Calculated properties

According to r2SCAN+rVV10, m-phase Hf0.5Zr0.5O2 (P21/c) containing gadolinium at 12.5% and niobium at 12.5% of all cations (relaxed lattice parameters and positions (zero stress), one Hf12Zr12Gd4Nb4O64 SQS, no configurational averaging) (remark: not checked against measurements) has a smallest of the three pseudocubic lattice parameters of 5.127 Å, a pseudocubic lattice parameter bpc, with apc ≤ bpc ≤ cpc of 5.247 Å and a long-axis lattice parameter of the pseudocubic cell of 5.279 Å.
According to LDA, Ca-doped monoclinic Hf0.5Zr0.5O2 (P21/c) with Ca on 3.12% of cation sites and charge-compensating vacancies on 1.56% of O sites (relaxed lattice parameters and positions (zero stress), one Zr16Hf15CaO63 SQS, no configurational averaging) (remark: not checked against measurements) has a smallest of the three pseudocubic lattice parameters of 5.080 Å, a pseudocubic lattice parameter bpc, with apc ≤ bpc ≤ cpc of 5.163 Å and a long-axis lattice parameter of the pseudocubic cell of 5.242 Å.